Calculated properties

We ran optB86b-vdW on BeZn3At8 [C2, no. 5] (remark: doubtful: it includes the strain energy of another functional's geometry) and found that its BeAt2–ZnAt2 mixing energy (Ibam endmembers as reference) is 4.037 meV atom⁻¹.